Formula	Space group	Case	Theory	Remark	Result
Cd2MgO6Pb3	Imm2	-	r²SCAN+rVV10	-	directionally averaged hole effective mass (harmonic mean) 1.052 m0
ordered Ga0.5Al1.5O3	R3	neutral O_i, relative to the pure elements, supercell of 40 atoms	DFT (LDA)	doubtful: it includes the strain energy of another functional's geometry	E_f 2.94 eV
AgCuS	Cmcm	neutral S_Ag, relative to the pure elements, supercell of 24 atoms	MACE-MPA-0 (machine-learned potential)	-	E_f 0.93 eV
KNi2Se2	I4/mmm	(100) surface, 5.8 Å film	WC	-	D(E) averaged from about 0.2 eV below to about 0.2 eV above EF 1.268 states/eV per atom